Computed values

[r2SCAN meta-GGA] K2Mg5B4N8 (C2/c, No. 15): net moment = 0.0 μB per atom
[r2SCAN meta-GGA] CuHg2InS4 (Pmn21, No. 31): net moment = 0.0 μB per atom
[HSE06 hybrid DFT] AlSbO4 (I41md): net moment = 0.0 μB per atom
[r2SCAN meta-GGA] SrCaAlSbO6 (Pc): net moment = 0.0 μB per atom
[r2SCAN meta-GGA] FeNi24Ga4Ge3 (Pm-3m, No. 221): net moment = 0.3 μB per atom
[r2SCAN meta-GGA] In36GaBi35O (Cm): net moment = 0.0 μB per atom
[r2SCAN meta-GGA] Li6Zn2P (P-3m1, No. 164): net moment = 0.0 μB per atom
[r2SCAN meta-GGA] HgBeF4 (P21/c): net moment = 0.0 μB per atom
[r2SCAN+rVV10] CsCuHfTe3 (Cmcm, No. 63): net moment = 0.0 μB per atom
[r2SCAN+rVV10] Li2MgSiTe2Se2 (Pmn21, No. 31): net moment = 0.0 μB per atom
[r2SCAN meta-GGA] ZrWMo (Imma, No. 74): net moment = 0.0 μB per atom
[HSE06 hybrid DFT] NaBiNiTeO6 (R3, No. 146): net moment = 0.0 μB per atom
[r2SCAN meta-GGA] Sr3TiO5 (P4/mmm, No. 123): net moment = 0.0 μB per atom
[r2SCAN meta-GGA] HfPd2Ag (I4/mmm, No. 139): net moment = 0.0 μB per atom
[r2SCAN meta-GGA] MnPt4Al3 (I4/mmm, No. 139): net moment = 0.0 μB per atom
[r2SCAN meta-GGA] BeAs2O6 (P42/mnm): net moment = 0.0 μB per atom
[r2SCAN+rVV10] CsY12Bi9Te6 (P-31m): net moment = 0.0 μB per atom
[r2SCAN+rVV10] Tl2Te (P-3m1, No. 164): net moment = 0.0 μB per atom
[r2SCAN meta-GGA] Fe3AlGeSi2 (Pmma, No. 51): net moment = 0.0 μB per atom
[HSEsol] Y7Cu16Sc8AlTe32 (C2/m, No. 12): net moment = 0.0 μB per atom
[r2SCAN meta-GGA] La12BiMg3Al5Se27 (P3, No. 143): net moment = 0.0 μB per atom
[r2SCAN meta-GGA] RbW30Mo12Bi4 (P4/mmm, No. 123): net moment = 0.0 μB per atom
[r2SCAN meta-GGA] Rb2Hf6N9 (P-31m): net moment = 0.0 μB per atom
[r2SCAN meta-GGA] Ru3AlGe2 (Cmmm, No. 65): net moment = 0.0 μB per atom